r²SCAN+rVV10 run on Ba3OS2 in #164, (10-11) surface plane, terminated by half a plane of Ba, with S, Ba and O beneath, from the bulk band edges finished: electron affinity = 1.49 eV
HSE06 run on Zn2Sn2SbP3 in #5, (100) surface plane, terminated by half a plane of SbP, with Sn beneath, from the bulk band edges finished: electron affinity = 4.15 eV
HSE06 run on MgZnSe2 in #122, (102) surface plane, MgZnSe2-terminated, with MgZnSe2 beneath, from the bulk band edges finished: electron affinity = 3.47 eV
HSE06 run on BaVOF4 in #43, (010) surface plane, F-terminated, with OF beneath, from the bulk band edges finished: electron affinity = 2.44 eV
HSE06 run on CuNbO3 in #14, (100) surface plane, O-terminated, with CuNbO beneath, from the bulk band edges finished: electron affinity = 4.26 eV
r²SCAN run on AgAlSeS in Cc, (010) surface, ending in S over Al, from the bulk band edges finished: electron affinity = 4.06 eV
r²SCAN+rVV10 run on Ag2Ga2Te3S in #5, (11-1) surface plane, S-terminated, with Ga beneath, from the bulk band edges finished: electron affinity = 4.45 eV
r²SCAN+rVV10 run on C10H10Cl4MnN2 in #15, (20-1) surface plane, H-terminated, with CH beneath, from the bulk band edges finished: electron affinity = 4.37 eV